Calculated properties

- CuIn5 (P4/mmm): vdW-DF3-opt1 computed E_g 0.0 eV
- ordered Cd0.75Hg0.25Se (R3m): DFT-HSE06 computed E_g 0.9 eV